Simulation summary

Experiment gives bulk CsCl (CsCl type, Pm-3m) a band gap of 8.3 eV (mostly low-temperature values). We ran DFT-r2SCAN on alpha-CsCl(110) (Pm-3m, cubic) (8.4 Å thick) and found that its computed minimum direct band gap is 5.057 eV.